Simulation summary

r²SCAN gives Ta4Pt5Zn(101) surface (space group P4/mmm, #123) (8.3 Å thick layer) a surface energy of 2.58 J/m².

MACE-MPA-0 (machine-learned potential) predicts that the (100) surface of Gd2CuO4 (space group I4/mmm) (3.9 Å film) has a surface energy of 1.02 J/m².

HSE predicts that ordered In0.8Ga0.2Te0.8Se0.2(100) surface (space group Imm2, #44) (8.5 Å thick layer) (remark: doubtful: it includes the strain energy of another functional's geometry) has a surface energy of 0.23 J/m².

GGA-PBEsol gives Ni4ZnO5(100) surface (space group C2/m, #12) (4.3 Å thick layer) (remark: not the ground state) a surface energy of 1.01 J/m².

PET-OMat-S (machine-learned potential) predicts that the (100) surface of Ti4MoN4 (space group I4/m) (9.9 Å film) has a surface energy of 2.14 J/m².

GGA-PBEsol predicts that Au5Ag2(001) surface (space group C2/c, #15) (7.5 Å thick layer) has a surface energy of 1.23 J/m².

r²SCAN+SOC gives the (100) surface of Hf2Zr3C5 (space group C2/m) (19.0 Å film) (remark: doubtful: it includes the strain energy of another functional's geometry) a surface energy of 3.92 J/m².

r²SCAN predicts that V4Au2CN(10-10) surface (space group P-3m1, #164) (12.6 Å thick layer) (remark: doubtful: the cells may be in different spin or electronic states, so their differences needn't come from the stated change) has a surface energy of 2.52 J/m².

vdW-DF3-opt2 gives the (11-20) surface of CaZn2Bi2 (space group P-3m1) (9.1 Å film) (remark: doubtful: it includes the strain energy of another functional's geometry) a surface energy of 0.48 J/m².

HSE predicts that YFeGe2(11-20) surface (space group R-3m, #166) (4.0 Å thick layer) (remark: not the ground state; doubtful: it includes the strain energy of another functional's geometry) has a surface energy of 0.89 J/m².

r²SCAN+D3(BJ)-ATM gives ordered InP0.8Sb0.2(010) surface (space group Cm, #8) (8.5 Å thick layer) a surface energy of 0.71 J/m².

HSE12 predicts that the (100) surface of Ba2Sr3Pd (space group Immm) (8.8 Å film) (remark: doubtful: it includes the strain energy of another functional's geometry) has a surface energy of 0.42 J/m².

MS-PBEl predicts that MgPtAgGa(110) surface (space group F-43m, #216) (6.7 Å thick layer) (remark: doubtful: it includes the strain energy of another functional's geometry) has a surface energy of 0.91 J/m².

GGA-PBEsol gives HgPo(10-10) surface (space group P3_121, #152) (5.3 Å thick layer) a surface energy of 0.35 J/m².

r²SCAN predicts that RaS2(010) surface (space group C2/c, #15) (4.8 Å thick layer) (remark: doubtful: it includes the strain energy of another functional's geometry) has a surface energy of 0.45 J/m².

r²SCAN predicts that MgZn5Se4Te2(10-10) surface (space group P31m, #157) (18.5 Å thick layer) has a surface energy of 0.30 J/m².